Ba6Sr2Pd (Fm-3m)
functional: r²SCAN+rVV10
formation energy: -0.14 eV/atom

rhombohedral W₄Nb₃ZrMgLi₃O₂₄ (R3, No. 146)
functional: r2SCAN
formation energy: -2.66 eV/atom

orthorhombic RuFe₂Te₃Se₃ (Pmn2₁, No. 31)
functional: r²SCAN+rVV10
formation energy: -0.28 eV/atom

TiV2O6 (Amm2)
functional: r²SCAN+U
formation energy: -2.73 eV/atom

orthorhombic NiYO₃ (Pbcm, No. 57)
functional: r2SCAN
formation energy: -2.37 eV/atom

BaMnAsF (P4/nmm)
functional: r2SCAN
formation energy: -2.22 eV/atom

rhombohedral Mn₃Be₂O₈ (R3̄m, No. 166)
functional: r²SCAN+U
formation energy: -2.08 eV/atom

rhombohedral Y₂AsTe (R3̄m, No. 166)
functional: r²SCAN+rVV10
formation energy: -1.77 eV/atom

monoclinic Si₂TeSe₃ (C2, No. 5)
functional: r²SCAN+rVV10
formation energy: -0.38 eV/atom

monoclinic Ac₂O₄ (C2/m, No. 12)
functional: r2SCAN
formation energy: -3.09 eV/atom

rhombohedral AgCaI₃ (R3̄, No. 148)
functional: r2SCAN
formation energy: -1.22 eV/atom

orthorhombic Sc₃As₂S (Immm, No. 71)
functional: PBEsol
formation energy: -1.64 eV/atom

BaSrPH (C2/m)
functional: r²SCAN+rVV10
formation energy: -1.07 eV/atom

hexagonal V₃P₂S (P6₃/mmc, No. 194)
functional: PBEsol
formation energy: -0.99 eV/atom

tetragonal Cd₂TiSb (P4/nmm, No. 129)
functional: r2SCAN
formation energy: -0.12 eV/atom

tetragonal NH₄In₄I₅ (P4̄, No. 81)
functional: r2SCAN
formation energy: -0.48 eV/atom

monoclinic BaTl₂O₄ (P2₁/m, No. 11)
functional: r²SCANh
formation energy: -1.39 eV/atom

triclinic Sn₇TiMg₈N₁₆ (P1, No. 1)
functional: r2SCAN
formation energy: -0.62 eV/atom

monoclinic TaZnCaN₃ (Cc, No. 9)
functional: HSE06
formation energy: -0.93 eV/atom

hexagonal W₂N (P6₃/mmc, No. 194)
functional: r2SCAN
formation energy: -0.25 eV/atom
observed: W2N (Fm-3m): formation enthalpy = -17 kcal/mol (298 K)

BiRhSe (Pbca)
functional: r²SCAN+rVV10
formation energy: -0.48 eV/atom

tetragonal Ga₂MgSiAs₄ (I4̄2m, No. 121)
functional: HSE06
formation energy: -0.41 eV/atom

orthorhombic PdNb₅Li₂ (Cmmm, No. 65)
functional: r2SCAN
formation energy: -0.01 eV/atom

TiSnS4 (P2/m)
functional: rev-vdW-DF2
formation energy: -0.84 eV/atom

orthorhombic GaCsOCl₂ (Pbcm, No. 57)
functional: HSE06
formation energy: -1.83 eV/atom

monoclinic WOF₆ (Cm, No. 8)
functional: r²SCAN+U+rVV10
formation energy: -2.14 eV/atom

tetragonal NiMg₄Ge (P4/nbm, No. 125)
functional: PBEsol
formation energy: -0.20 eV/atom

hexagonal BeTiC (P6₃/mmc, No. 194)
functional: r2SCAN
formation energy: -0.63 eV/atom

trigonal Pb₆Tl₂ThCa₃ (P3̄m1, No. 164)
functional: r²SCAN+rVV10
formation energy: -0.34 eV/atom

Hf5CN4 (I4/m)
functional: r2SCAN
formation energy: -1.77 eV/atom

trigonal Sn₄Bi₆Te₅ (P3̄m1, No. 164)
functional: r²SCAN+rVV10
formation energy: -0.17 eV/atom

monoclinic Y₅SiTe₅ (C2/m, No. 12)
functional: r²SCAN+rVV10
formation energy: -1.56 eV/atom